{"compound": "rhombohedral LiTaO₃", "system": "interstitial H (Hᵢ) diffusion, q=+1", "method": "RPA+ on HSE06's orbitals", "remark": "this method missed its lab check", "migration barrier along [1 1̄ 1̄] [eV]": 0.55}
{"compound": "Sr₂CaO₃", "space_group": "No. 164", "system": "Li atom occupying a Ca lattice site", "method": "r2SCAN with HSE06 band edges", "E(0/-1) - E_VBM [eV]": 1.05, "E_CBM - E(0/-1) [eV]": 3.82}
{"compound": "Ba₆Mg₇F₂₆", "space_group": "No. 71", "system": "(123)-oriented surface, terminated by F over 2 F, F, 2 F, MgF₅, Mg and Ba₃Mg₂F₂, from the bulk band edges", "method": "HSE06", "CBM depth below vacuum [eV]": 0.22}
{"compound": "spinel Mg₂SiO₄", "system": "(111)-oriented surface, terminated by half a layer of Mg over 4 O, from the bulk band edges", "method": "r2SCAN", "ionisation energy [eV]": 4.54}
{"compound": "cubic Sc₂O₃", "space_group": "No. 206", "system": "N atom occupying an O lattice site complexed with a Zr atom occupying a Sc lattice site", "method": "HSE06", "E(+3/+2) - E_VBM [eV]": 1.42, "E_CBM - E(+3/+2) [eV]": 4.27, "E(+2/+1) - E_VBM [eV]": 1.57, "E_CBM - E(+2/+1) [eV]": 4.12, "E(+1/0) - E_VBM [eV]": 1.64, "E_CBM - E(+1/0) [eV]": 4.05}
{"compound": "α-Al₂O₃", "space_group": "No. 167", "system": "Ti atom occupying an Al lattice site complexed with an Y atom occupying an Al lattice site", "method": "PBE0", "E_bind (Ti_Al (q = +1) + Y_Al (q = +1) → (Ti_Al-Y_Al) (q = +2), positive = bound) [eV]": -0.10, "E_bind (Ti_Al (q = +1) + Y_Al (q = 0) → (Ti_Al-Y_Al) (q = +1), positive = bound) [eV]": 0.19, "E_bind (Ti_Al (q = 0) + Y_Al (q = 0) → (Ti_Al-Y_Al) (q = 0), positive = bound) [eV]": 0.08, "E_bind (Ti_Al (q = -1) + Y_Al (q = 0) → (Ti_Al-Y_Al) (q = -1), positive = bound) [eV]": 0.29}
{"compound": "TaI₂Cl₂", "space_group": "No. 71", "system": "O atom occupying a Cl lattice site, in equilibrium with the phases into which the crystal would decompose", "method": "r2SCAN+rVV10 with HSE06 band edges", "defect formation energy with EF halfway between the VBM and CBM [eV]": 1.87}
{"compound": "AlAs", "system": "Ru migration by the interstitial mechanism, zinc-blende, charge +2", "method": "HSE06", "remark": "At the highest saddle the closed shell isn't the lowest electronic state; If the spin changes on the way, to 2 unpaired electrons, the barrier in r2SCAN in the smaller cell could be as low as 2.23 eV; If the spin changes on the way, to 4 unpaired electrons, the barrier in r2SCAN could be as low as 2.14 eV; If the spin changes on the way, to 4 unpaired electrons, the barrier in HSE06 could be as low as 2.14 eV", "three-dimensional diffusion barrier [eV]": 2.45}
{"compound": "Ba₃Pt₂O₇", "space_group": "No. 9", "system": "(010)-oriented surface, terminated by BaO over BaPt", "method": "r2SCAN", "site-projected magnetic moment of the outermost Pt atoms [Bohr magnetons]": 0.82}
{"compound": "CaLa₅N₆", "space_group": "No. 12", "system": "neutral Ca-site vacancy, Ca-rich", "method": "r2SCAN", "defect formation energy (no ionic relaxation) [eV]": 6.62, "change in total magnetic moment [Bohr magnetons]": 3.8}
{"compound": "ordered Mg₀.₂₅Hg₀.₇₅Se", "space_group": "No. 215", "system": "Ni atom occupying a Mg lattice site, in the growth that favours it most", "method": "r2SCAN+rVV10 with HSE06 band edges", "defect formation energy with EF halfway between the VBM and CBM [eV]": 0.50}
{"compound": "Cu₂BeSiTe₄", "space_group": "No. 121", "method": "r2SCAN+rVV10 with HSE06 band edges", "p-type doping limit above the VBM [eV]": -0.24, "n-type doping limit (E_CBM − EF) [eV]": 0.70}